Simulation summary

Task: estimate the r²SCAN ΔSCF on r²SCAN+rVV10 geometries result for an O atom (in CHO2; bonded to C; accepting an H bond from O) of reacted HCOOH (split into CHO2 (on Al) and H (on O)) on pristine (0001) facet of α-phase Al$_{2}$O$_{3}$ (coverage 0.73 per nm²) (remark: not checked against measurements; other products may be lower).
Answer: O 1s XPS chemical shift referenced to the O atom bonded to C in the free HCOOH molecule -2.03 eV, ΔBE_initial(O 1s) vs. O bonded to C in HCOOH(g) -0.61 eV and screening contribution to the O 1s binding energy shift with respect to O bound to C in gaseous HCOOH -1.42 eV

Q: What does scalar-relativistic r²SCAN give for an isolated pair of neutral Cs and Os atoms (lowest electronic state found, spin-unrestricted)?
A: The ⟨S²⟩ value at R = 0.9 Å is 0.75, the ⟨S²⟩ value at R = 1 Å is 0.75, the ⟨S²⟩ value at R = 1.1 Å is 0.75, the ⟨S²⟩ value at R = 1.2 Å is 0.75, the ⟨S²⟩ value at R = 1.3 Å is 0.75 and the ⟨S²⟩ value at R = 1.4 Å is 0.76.